TM predicts that a two-dimensional (2D) nanosheet of Se6TiV2 has a work function of 5.11 eV. r²SCAN gives tetragonal SnV7(1 0 0) (I4/mmm) (d_slab = 6.4 Å) a work function of 4.63 eV.